Q: What does PET-OMAD-S (machine-learned potential) give for ordered In0.2Ga0.8As [No. 82]?
A: The mean atomic volume is 24 A^3/atom.